crystal  theory  remark  adsorption energy at the base of the step, with respect to an isolated atom (negative means binding) [eV]
single Cu adatom at a B-type step on Cu(111) with Mg in every other edge site  PBEsol  the same calculation in r2SCAN+rVV10 missed its lab check on metal adatoms; the adatom is metastable, as it's lower once it enters or rearranges the surface; the added element's arrangement is assumed  -3.709
a single Cu adatom at a close-packed step of Ir(100)  PBEsol  the same calculation in r2SCAN+rVV10 missed its lab check on metal adatoms  -4.592